Computed values

SnTa2V3 (P6_3/mmc, no. 194), neutral H interstitial, relative to the pure elements, supercell of 36 atoms by r2SCAN+SOC (remark: doubtful: it includes the strain energy of another functional's geometry) => defect formation energy -0.70 eV
InN2Ti4Zn (P-6m2, no. 187) by HSE03 => near-Fermi-level density of states (DOS, window half-width ≈ 0.4 eV) 0.367 states/eV per atom
CoNiGe2 (Pmn21) by r²SCAN => formation enthalpy -0.20 eV atom⁻¹
Ba2In3MgPd4 (P-4m2, no. 115), neutral Mg antisite on the Pd site (site 1 of 3), relative to the pure elements, supercell of 30 atoms by HSE (remark: doubtful: it includes the strain energy of another functional's geometry) => defect formation energy 1.41 eV
Mo4InGeC2 (P-6m2) by GGA-PBEsol (remark: without LO-TO splitting) => maximum zone-center phonon frequency (no LO-TO splitting) 619 1/cm
Ga8S2Se5Te (Pm, no. 6), Ge substitutional on Ga (site 1 of 8), site fraction 1/32 by HSE06+D3(BJ) => calculated largest spacing between adjacent energy levels near the Fermi level 1.347 eV, calculated gap between the highest occupied and lowest unoccupied levels 0.000 eV
SrAuAs (P-6m2) by r2SCAN+SOC => near-Fermi-level density of states (DOS, window half-width ≈ 0.2 eV) 0.044 states/eV per atom
ordered AlP0.6As0.4 (Cm, no. 8), Si substitutional on P (site 2 of 3), site fraction 1/15 by HSE => calculated largest spacing between adjacent energy levels near the Fermi level 1.611 eV, calculated gap between the highest occupied and lowest unoccupied levels 0.000 eV
HgINO3 (Pnma, no. 62), nanosheet, 2 layers thick by r²SCAN => E_vac − E_CBM 4.16 eV
Cu3Pt (Pm-3m, no. 221), Li substitutional on Pt, site fraction 1/8 by PET-OMat-S (machine-learned potential) => energy of substitution 0.25 eV
MAX-phase AlCCr2, Ta substitutional on Cr, site fraction 1/16 by SevenNet-l3i5 (machine-learned potential) => energy of substitution 0.08 eV
Au4Ca2Ga3Sn (P-4m2, no. 115) by r2SCAN+SOC => near-Fermi-level density of states (DOS, window half-width ≈ 0.4 eV) 0.376 states/eV per atom
Cl6Cu2Te (R-3, no. 148) by SevenNet-0+D3(BJ) (machine-learned potential) => V/N 23.8 Å³/atom
Ge4Ni5Pd3 (Pm, no. 6), Zn substitutional on Pd (site 1 of 3), site fraction 1/6 by r2SCAN+SOC => near-Fermi-level density of states (DOS, window half-width ≈ 0.4 eV) 0.446 states/eV per atom
AlAu2(001) slab (I4_1/amd, no. 141), t_film = 17.1 Å by r²SCAN (remark: doubtful) => surface formation energy 0.61 J/m^2
ordered AlAs0.6Sb0.4 (R3m, no. 160), neutral vacancy on the As sublattice (site 2 of 3), relative to the pure elements, supercell of 40 atoms by optB86b-vdW (remark: doubtful: it includes the strain energy of another functional's geometry) => defect formation energy 3.16 eV
CoPd (R-3m), (0001) surface, 8.4 Å film by GAM => near-Fermi-level density of states (DOS, window half-width ≈ 0.2 eV) 1.067 states/eV per atom, spin polarization P close to the Fermi level -63.53 %, maximum atom-resolved spin moment 1.965 Bohr magnetons
TiRhSi, (100) film, about 12 Å thick, with Nb for the outermost Ti by HSE => near-Fermi-level density of states (DOS, window half-width ≈ 0.2 eV) 0.338 states/eV per atom, spin polarization P close to the Fermi level 9.63 %, maximum atom-resolved spin moment 0.522 Bohr magnetons
Mg2SSe4Zn3 (R3m, no. 160) by GGA-PBEsol => effective mass of electrons 0.14 m0
CuPd3Zn(110) slab (Cmcm, no. 63), t_film = 7.9 Å by HSE (remark: doubtful: it includes the strain energy of another functional's geometry) => surface formation energy 1.51 J/m^2
B1 OZn, Ag substitutional on Zn, site fraction 1/16 by r²SCAN => lattice parameter along the a axis 4.295 Å, average bond length at the dopant site (6 nearest neighbors) 2.284 Å, lattice volume change on a per-atom basis 1.927 %
Y3Mn2Ge7 (Cmmm) by optB88-vdW (remark: doubtful: it includes the strain energy of another functional's geometry) => formation enthalpy -0.52 eV atom⁻¹
ordered Zr0.5Ti0.5Te2 (P2/m, no. 10), S substitutional on Te (next to 1 Ti and 2 Zr), site fraction 1/16 by rVV10 => energy of substitution -1.18 eV
Pb2Se5 (P1, no. 1), neutral vacancy on the Se sublattice (site 4 of 5), Pb-rich limit, 35-atom supercell by r²SCAN => defect formation energy -0.01 eV
rock-salt MgSe (Fm-3m), Ga substituting for Mg, 1 in 16 by SOGGA => energy of substitution 2.16 eV
PtTe6V2 (C2/m, no. 12), nanosheet, 1-layer-thick film by GGA-PBEsol => near-Fermi-level density of states (DOS, window half-width ≈ 0.2 eV) 0.583 states/eV per atom, spin polarization P close to the Fermi level 47.50 %, maximum atom-resolved spin moment 1.800 Bohr magnetons
Au3Sn2Sr(001) slab (C2/m, no. 12), t_film = 13.2 Å by r²SCAN => nearest-neighbor distance averaged over all atoms 2.785 Å, vertical distance between the film's topmost and bottommost nuclei 11.97 Å, min. internuclear distance 2.697 Å
CGe8Sn(11-20) slab (R3m, no. 160), t_film = 3.9 Å by r²SCAN => surface formation energy 0.62 J/m^2
Al2MnO8W (Cmmm, no. 65), neutral vacancy on the O sublattice (next to 1 Al, 1 Mn and 1 W), 48-atom simulation cell by rMS-RPBEl => net magnetic moment of the simulation cell (spin only) 12 Bohr magnetons, maximum atom-resolved spin moment 3.527 Bohr magnetons
Ca3Pt4Si2(010) slab (C2/m, no. 12), t_film = 8.5 Å by optB88-vdW => calculated bandgap energy 0.00 eV
Y2ZnIn (Fm-3m) by MACE-MPA-0 (machine-learned potential) => formation enthalpy -0.44 eV atom⁻¹
As2Ga3InSb2 (C2, no. 5), Ti substitutional on In, site fraction 1/4 by HSE => energy of substitution 0.24 eV